Simulation summary

Cr5S8 (space group C2/m, monoclinic), Se on the S site (site 2 of 3), 1 in 16 / HISS (remark: not the ground state) / total magnetic moment per cell: 28 μB / highest spin moment of any atom: 3.048 μB
ZnSiO3 (zinc metasilicate) (space group Ibam, orthorhombic), Mn on the Zn site, 1 in 8 / r²SCAN / total magnetic moment per cell: 5 μB / highest spin moment of any atom: 4.199 μB